First-principles data

In$_4$Sb$_3$P (Pmm2) by Meep, on r2SCAN+rVV10 => wire-grid polarizer extinction ratio at 193 nm 10.8 dB, wire-grid transmission for the passed polarisation at 193 nm 28 %
GaBa$_3$S$_4$Cl (Pnma) by Meep, on r2SCAN with the gap of HSE06 => wire-grid polarizer extinction ratio at 193 nm 36.7 dB, wire-grid transmission for the passed polarisation at 193 nm 23 %
TaAlPb$_2$O$_6$ (Fm-3m), gap: HSE06, wavelength: 193, period: 100, width: 30, height: 150 by an index that was given by hand (remark: with an index that was given by hand) => wire-grid polarizer extinction ratio at 193 nm 51.8 dB, wire-grid transmission for the passed polarisation at 193 nm 27 %, thin-film refractive index (n) at λ = 193 nm 2.24, film k at 193 nm 1.18
HfGeBr$_6$ (R3) by Meep, on r2SCAN with the gap of HSE06 => wire-grid polarizer extinction ratio at 193 nm 30.8 dB, wire-grid transmission for the passed polarisation at 193 nm 28 %
Ni$_6$Dy$_3$CaP$_6$O$_2$ (P4mm) by Meep, on r2SCAN => wire-grid polarizer extinction ratio at 193 nm 38.8 dB, wire-grid transmission for the passed polarisation at 193 nm 27 %
Ba$_3$O$_2$Te (Pmmn) by Meep, on r2SCAN+rVV10 with the gap of HSE06 => wire-grid polarizer extinction ratio at 193 nm 37.1 dB, wire-grid transmission for the passed polarisation at 193 nm 27 %
CaSrSbBr (R3m) by Meep, on r2SCAN with the gap of HSE06 => wire-grid polarizer extinction ratio at 193 nm 21.6 dB, wire-grid transmission for the passed polarisation at 193 nm 27 %
BaGeN2 (Cmce) by Meep, on r2SCAN with the gap of HSE06 => wire-grid polarizer extinction ratio at 193 nm 36.5 dB, wire-grid transmission for the passed polarisation at 193 nm 23 %
TaSb3O8 (P-1) by Meep, on r2SCAN+rVV10 with the gap of HSE06 => wire-grid polarizer extinction ratio at 193 nm 37.0 dB, wire-grid transmission for the passed polarisation at 193 nm 22 %
AlIn$_{18}$Zn$_5$O$_5$N$_{19}$ (Pm) by Meep, on r2SCAN+rVV10 with the gap of HSE06 => wire-grid polarizer extinction ratio at 193 nm 48.7 dB, wire-grid transmission for the passed polarisation at 193 nm 28 %
BiDy$_2$PrCs$_4$SeS$_7$ (Cm) by Meep, on r2SCAN with the gap of HSE06 (remark: a lower bound) => wire-grid polarizer extinction ratio at 193 nm 64.4 dB
Nb$_2$Ni$_4$O$_9$ (P-3c1), gap: own, wavelength: 193, period: 100, width: 30, height: 150 by Meep, on r2SCAN+U => wire-grid polarizer extinction ratio at 193 nm 29.7 dB, wire-grid transmission for the passed polarisation at 193 nm 31 %
DyKS$_2$ (R-3m) by Meep, on r2SCAN with the gap of HSE06 => wire-grid polarizer extinction ratio at 193 nm 25.7 dB, wire-grid transmission for the passed polarisation at 193 nm 30 %
Cu3Ti2Ta2O12 (Pn-3), gap: own, wavelength: 193, period: 100, width: 30, height: 150 by Meep, on r2SCAN with the gap of r2SCANh => wire-grid polarizer extinction ratio at 193 nm 41.5 dB, wire-grid transmission for the passed polarisation at 193 nm 29 %
HfGeBr$_4$Cl$_2$ (Cm) by Meep, on r2SCAN with the gap of HSE06 => wire-grid polarizer extinction ratio at 193 nm 24.8 dB, wire-grid transmission for the passed polarisation at 193 nm 29 %
P-gold(I) bromide by Meep, on r2SCAN with the gap of HSE06 => wire-grid polarizer extinction ratio at 193 nm 23.8 dB, wire-grid transmission for the passed polarisation at 193 nm 28 %
MnTe (F-43m) by Meep, on r2SCAN with the gap of HSE06 => wire-grid polarizer extinction ratio at 193 nm 36.2 dB, wire-grid transmission for the passed polarisation at 193 nm 25 %
CuCa$_5$O$_6$ (C2/m) by Meep, on r2SCAN+U with the gap of HSE06 => wire-grid polarizer extinction ratio at 193 nm 4.5 dB, wire-grid transmission for the passed polarisation at 193 nm 74 %
ThLaSbS (R3m), gap: HSE06, wavelength: 193, period: 100, width: 30, height: 150 by Meep, on r2SCAN => wire-grid polarizer extinction ratio at 193 nm 25.9 dB, wire-grid transmission for the passed polarisation at 193 nm 28 %
BaLa2S2F4 (I4/mmm) by Meep, on r2SCAN with the gap of HSE06 => wire-grid polarizer extinction ratio at 193 nm 30.2 dB, wire-grid transmission for the passed polarisation at 193 nm 28 %
Sr$_5$Ge$_2$N$_6$ (C2/c), gap: HSE06, wavelength: 193, period: 100, width: 30, height: 150 by Meep, on r2SCAN with the gap of HSE06 => wire-grid polarizer extinction ratio at 193 nm 41.7 dB, wire-grid transmission for the passed polarisation at 193 nm 27 %
copper(I) iodide (C2/m) by Meep, on r2SCAN+rVV10 with the gap of HSE06 => wire-grid polarizer extinction ratio at 193 nm 36.3 dB, wire-grid transmission for the passed polarisation at 193 nm 23 %
Zn$_2$CdSe$_2$Br$_2$ (P-4m2) by Meep, on r2SCAN with the gap of HSE06 => wire-grid polarizer extinction ratio at 193 nm 37.3 dB, wire-grid transmission for the passed polarisation at 193 nm 24 %
BiInPt$_2$ (P-6m2) by Meep, on r2SCAN+rVV10 => wire-grid polarizer extinction ratio at 193 nm 15.2 dB, wire-grid transmission for the passed polarisation at 193 nm 27 %